compound	case	theory	q_IAO(Te) [e]	mean intrinsic atomic orbital charge per malonate ligand [e]	mean IAO charge of the hydroxo ligands [e]	O(oxo) IAO charge [e]	intrinsic atomic orbital (IAO) charge of the most positive hydrogen [e]
aqueous [TeO(C3H3O4)2(OH)3]⁻	octahedral, singlet, ligand bound by 2 carboxyl O, protonated at carboxyl O ×2; ligand, in any protonation state: malonate	ωB97M-V/SMD//B3LYP-D4 with no outer waters	2.76	-0.58	-0.50	-1.11	0.434